DFT results

PBEsol run on hydroxylated (101) face of α-cristobalite SiO2 with 4.9 OH nm⁻² present as single silanols, band of the rock of CH3 bonded to Hf (the lower in wavenumber of 2 such; one mode per cell) at the reacting site after the step O-H* + HfCp2Me2 → O-Hf(C5H5)2Me* + CH4, 1.6 nm² cell (remark: not checked against measurements; the product may have lower forms; less sure, as it couples to atoms that were held; rough, from few k-points) finished: infrared intensity (per cell, summed over both in-plane directions) = 5.2 km/mol